First-principles data

With a mean-field microkinetic model on optB88-vdW//rev-vdW-DF2 (worse than guessing on published processes), we obtain for thermal ALD of TiSi2 on Si-terminated C54-TiSi2(111) using a TiI4/Si2Cl6/H2 pulse sequence (doses: 10 Pa for 2 s then 100 Pa for 10 s then 100 Pa for 10 s, with 5 s purges) (remark: this model missed its lab check; saturation is unsure, as dense layers rebuild the surface; self-limited growth, off the film's composition) a net Si atom uptake per ALD cycle at 300 °C of 0.17 atoms/nm² and a net Ti atom uptake per ALD cycle at 300 °C of 0.16 atoms/nm².
With a mean-field microkinetic model on optB88-vdW//rev-vdW-DF2 (worse than guessing on published processes), we obtain for thermal atomic layer deposition of TaSi2 from TaBr5 followed by SiH2I2 on the Si-terminated TaSi2(10-12) surface (doses: 10 Pa for 2 s then 100 Pa for 10 s, with 5 s purges) (remark: this model missed its lab check; some by-products' volatility is assumed; no growth of TaSi2; that may be false, as this functional puts deposition too far uphill) a net Si atom uptake per ALD cycle at 100 °C of 0.00 atoms/nm² and a net Ta atom uptake per ALD cycle at 100 °C of 0.00 atoms/nm².
With a mean-field microkinetic model on r2SCAN+rVV10//rev-vdW-DF2 (worse than guessing on published processes), we obtain for thermally activated (plasma-free) ALD of WSi2 on tetragonal WSi2(112) with Si termination, half-cycles in the order W(C6H6)2, SiH3Cl (doses: 10 Pa for 2 s then 100 Pa for 10 s, with 5 s purges) (remark: this model missed its lab check; the model has no sink for the precursor's carbon, so any that stays limits growth; some by-products' volatility is assumed; saturation is unsure, as dense layers rebuild the surface; no growth of WSi2, with solid SiC favoured; that may be false, as this functional puts deposition too far uphill) a net Si atom uptake per ALD cycle at 300 °C of 0.00 atoms/nm², a net W atom uptake per ALD cycle at 300 °C of 0.00 atoms/nm², a net Si atom uptake per ALD cycle at 400 °C of 0.00 atoms/nm² and a net W atom uptake per ALD cycle at 400 °C of 0.00 atoms/nm².
Calculations on TiSi growth by thermal ALD from sequential pulses of TiCl4 and Si3H8 on Si-terminated TiSi(210) (indexed with b < c < a) (doses: 10 Pa for 2 s then 100 Pa for 10 s, with 5 s purges) with a mean-field microkinetic model on r2SCAN+rVV10//rev-vdW-DF2 (worse than guessing on published processes) (remark: this model missed its lab check; some by-products' volatility is assumed; no growth of TiSi; that may be false, as this functional puts deposition too far uphill) yield a net Si atom uptake per ALD cycle at 100 °C of 0.00 atoms/nm², a net Ti atom uptake per ALD cycle at 100 °C of 0.00 atoms/nm², a net Si atom uptake per ALD cycle at 200 °C of 0.00 atoms/nm², a net Ti atom uptake per ALD cycle at 200 °C of 0.00 atoms/nm², a net Si atom uptake per ALD cycle at 300 °C of 0.00 atoms/nm² and a net Ti atom uptake per ALD cycle at 300 °C of 0.00 atoms/nm².